DFT-r2SCAN run on CeNiB₄(1 1 1) slab (space group I4/mmm) (remark: on (111), with the saddle 0.50 eV below the gas) finished: r2SCAN E_act for surface dissociation of H₂S (gas-phase initial state) = 0.00 eV
DFT-r2SCAN run on PdPtBi2 (space group P-3m1), (11-20) surface (remark: on (11−20), with the saddle 0.04 eV below the gas) finished: r2SCAN E_act for surface dissociation of H₂S (gas-phase initial state) = 0.00 eV
the study of a molecule's splitting in DFT (r2SCAN, on a path from the gas that only a learned potential relaxed) run on Dy₂PdGe(1 0 0) slab (space group P2₁/m) (remark: on (100)) finished: r2SCAN E_act for surface dissociation of H₂S (gas-phase initial state) = 0.00 eV
DFT-r2SCAN run on Mg₅Pd₆Bi(0 1 0) slab (space group Cmmm) (remark: on the MgPd side of (010), with the saddle 0.26 eV below the gas) finished: r2SCAN E_act for surface dissociation of H₂S (gas-phase initial state) = 0.00 eV
DFT-r2SCAN run on Sr₂Pd₅Zn₄(0 1 0) slab (space group Fmmm) (remark: on (010), with the saddle 0.73 eV below the gas) finished: r2SCAN E_act for surface dissociation of H₂S (gas-phase initial state) = 0.00 eV
DFT-r2SCAN run on Pd₅HgAs(0 0 1) slab (space group P4/mmm) (remark: on the Pd side of (001), with the saddle 0.53 eV below the gas) finished: r2SCAN E_act for surface dissociation of H₂S (gas-phase initial state) = 0.00 eV
DFT-r2SCAN run on Hf₂Pd₃Zn(1 1 0) slab (space group P4mm) (remark: on (110), with the saddle 0.76 eV below the gas) finished: r2SCAN E_act for surface dissociation of H₂S (gas-phase initial state) = 0.00 eV
DFT-r2SCAN run on Pt3Ge2 (space group Pnma), (102) surface (remark: on (102), with the saddle 0.32 eV below the gas) finished: r2SCAN E_act for surface dissociation of H₂S (gas-phase initial state) = 0.00 eV
DFT-r2SCAN run on Pd2TlIn2 (space group P-3m1), (0001) surface (remark: on (0001), with the saddle 0.26 eV below the gas) finished: r2SCAN E_act for surface dissociation of H₂S (gas-phase initial state) = 0.00 eV
DFT-r2SCAN run on Pd₃Sb(1 0 0) slab (space group Pmma) (remark: on the second side of (100), with the saddle 0.39 eV below the gas) finished: r2SCAN E_act for surface dissociation of H₂S (gas-phase initial state) = 0.00 eV
DFT-r2SCAN run on FePd₈(3 0 1) slab (space group I4/mmm) (remark: on (301)) finished: r2SCAN E_act for surface dissociation of H₂S (gas-phase initial state) = 0.00 eV
DFT-r2SCAN run on Pd5TlAs (space group P4/mmm), (001) surface (remark: on the Pd side of (001), with the saddle 0.46 eV below the gas) finished: r2SCAN E_act for surface dissociation of H₂S (gas-phase initial state) = 0.00 eV
the study of a molecule's splitting in DFT (r2SCAN, on a path from the gas that only a learned potential relaxed) run on Ca2Pd2Ga (space group C2/c), (11-1) surface (remark: on (11−1)) finished: r2SCAN E_act for surface dissociation of H₂S (gas-phase initial state) = 0.00 eV
DFT-r2SCAN run on Fe₃Pt₂(1 0 5) slab (space group I4/mmm) (remark: on (105), with the saddle 0.31 eV below the gas) finished: r2SCAN E_act for surface dissociation of H₂S (gas-phase initial state) = 0.00 eV
DFT-r2SCAN run on Y₂Pt₄AlSi₃(1 1 2) slab (space group P-4m2) (remark: on (112), with the saddle 0.64 eV below the gas) finished: r2SCAN E_act for surface dissociation of H₂S (gas-phase initial state) = 0.00 eV
the study of a molecule's splitting in DFT (r2SCAN, on a path from the gas that only a learned potential relaxed) run on A15 V₃Pd(1 0 0) slab (remark: on the V2Pd side of (100)) finished: r2SCAN E_act for surface dissociation of H₂S (gas-phase initial state) = 0.00 eV
DFT-r2SCAN run on BaPd₄P₂(0 1 0) slab (space group Cmmm) (remark: on (010), with the saddle 0.38 eV below the gas) finished: r2SCAN E_act for surface dissociation of H₂S (gas-phase initial state) = 0.00 eV
DFT-r2SCAN run on ScPd₅Ge(0 0 1) slab (space group P4/mmm) (remark: on (001), with the saddle 0.12 eV below the gas) finished: r2SCAN E_act for surface dissociation of H₂S (gas-phase initial state) = 0.00 eV
the study of a molecule's splitting in DFT (r2SCAN, on a path from the gas that only a learned potential relaxed) run on LuNiRu (space group Imma), (011) surface (remark: on (011)) finished: r2SCAN E_act for surface dissociation of H₂S (gas-phase initial state) = 0.00 eV
the study of a molecule's splitting in DFT (r2SCAN, on a path from the gas that only a learned potential relaxed) run on SmPdAl(1 0 1) slab (space group Pnma) (remark: on (101)) finished: r2SCAN E_act for surface dissociation of H₂S (gas-phase initial state) = 0.00 eV
DFT-r2SCAN run on LiPd₇(1 1 1) slab (space group Fm-3m) (remark: on the LiPd3 side of (111), with the saddle 0.79 eV below the gas) finished: r2SCAN E_act for surface dissociation of H₂S (gas-phase initial state) = 0.00 eV
the study of a molecule's splitting in DFT (r2SCAN, on a path from the gas that only a learned potential relaxed) run on SmPdGa(1 0 1) slab (space group Pnma) (remark: on (101)) finished: r2SCAN E_act for surface dissociation of H₂S (gas-phase initial state) = 0.00 eV
DFT-r2SCAN run on Mn₃Pd₇(5 1 1) slab (space group Cmmm) (remark: on (511), with the saddle 0.49 eV below the gas) finished: r2SCAN E_act for surface dissociation of H₂S (gas-phase initial state) = 0.00 eV
DFT-r2SCAN run on Pd₄ZnAl₃(11-20) slab (space group R-3m) (remark: on (11−20), with the saddle 0.01 eV below the gas) finished: r2SCAN E_act for surface dissociation of H₂S (gas-phase initial state) = 0.00 eV
the study of a molecule's splitting in DFT (r2SCAN, on a path from the gas that only a learned potential relaxed) run on Sr₃Pd₄In₄(1 2 1) slab (space group Immm) (remark: on (121)) finished: r2SCAN E_act for surface dissociation of H₂S (gas-phase initial state) = 0.00 eV
DFT-r2SCAN run on CrPd₅PtTe₂(0 0 1) slab (space group I4mm) (remark: on the PtTe side of (001), with the saddle 0.17 eV below the gas) finished: r2SCAN E_act for surface dissociation of H₂S (gas-phase initial state) = 0.00 eV
DFT-r2SCAN run on Pd₂Pt₅Zn(1 1 4) slab (space group I4/mmm) (remark: on (114), with the saddle 0.80 eV below the gas) finished: r2SCAN E_act for surface dissociation of H₂S (gas-phase initial state) = 0.00 eV
the study of a molecule's splitting in DFT (r2SCAN, on a path from the gas that only a learned potential relaxed) run on FeNi₄Zn₃(0 0 1) slab (space group P4/mmm) (remark: on the Ni side of (001)) finished: r2SCAN E_act for surface dissociation of H₂S (gas-phase initial state) = 0.00 eV